DFT results

According to rev-vdW-DF2, a vanadium dopant on an arsenic site in Cu3AsS4 in P-43m (1 out of 4) (remark: doubtful: it includes the strain energy of another functional's geometry) has a substitution energy of -2.52 eV.

According to MS0, Al_{In} in Ag4InBi in F-43m (1 out of 4) has a substitution energy of 0.37 eV.

At the HSE06 level, S_{F} in PdNF in P-1 (1 out of 12) (remark: doubtful: it includes the strain energy of another functional's geometry) shows a substitution energy of 1.92 eV.

At the MACE-MPA-0 (machine-learned potential) level, Ga_{Al} (site 2 of 2) in V12Al3Ge in Pmmm (1 out of 6) shows a substitution energy of -0.19 eV.

According to HSE06, Cd_{Ga} (site 3 of 3) in Ga3Al5P5As3 in Cm (1 out of 6) has a substitution energy of 1.73 eV.

At the r²SCAN+SOC level, In_{Al} in L12 titanium trialuminide (1 out of 24) shows a substitution energy of 0.80 eV.

According to r2SCAN, S_{Cl} in Tl2TiFCl4 in P4/mmm (1 out of 16) has a substitution energy of 1.20 eV.

According to SCAN+rVV10, Sb_{Ge} in GeSi7 in R-3m (+0.8% (0001) biaxial strain ({111} of the parent cubic lattice), 1 out of 4 replaced) (remark: doubtful: it includes the strain energy of another functional's geometry) has a substitution energy of 0.11 eV.

According to MS-PBEl, Ti_{W} in WFeCo2 in P4/mmm (1 out of 8) (remark: doubtful: it includes the strain energy of another functional's geometry) has a substitution energy of -1.10 eV.

According to r²SCAN+D3(BJ)-ATM, C_{N} (site 5 of 7) in InGa2Al4N7 in R3m (1 out of 21) has a substitution energy of 3.70 eV.

According to r2SCAN, N_{B} in LaMn2BSi2 in P4/mmm (1 out of 4) (remark: doubtful: the cells may be in different spin or electronic states, so their differences needn't come from the stated change) has a substitution energy of -1.92 eV.

According to r2SCAN, Au substituting for Ni in La4Pt3Ni in Pmm2 (1 in 4) has a substitution energy of -1.28 eV.